Within r²SCAN, orthorhombic Y₄RhSe₃ [Cmmm, No. 65] is found to have a R at λ = 450 nm of 35 %, a R at λ = 550 nm of 34 %, a R at λ = 633 nm of 24 % and a R at λ = 650 nm of 22 %. rhombohedral La₂Pt₆InB [R3̄m, No. 166] was studied in r²SCAN, where its R at λ = 450 nm equals 46 %, its R at λ = 550 nm equals 52 %, its R at λ = 633 nm equals 52 % and its R at λ = 650 nm equals 53 %. Within r²SCAN, Ti4Mo3Zn [Pmmm] is found to have a R at λ = 450 nm of 55 %, a R at λ = 550 nm of 59 %, a R at λ = 633 nm of 59 % and a R at λ = 650 nm of 59 %. Within r²SCAN, tetragonal Ta₅Mo₄Co [P4/mmm, No. 123] is found to have a R at λ = 450 nm of 51 %, a R at λ = 550 nm of 53 %, a R at λ = 633 nm of 55 % and a R at λ = 650 nm of 56 %.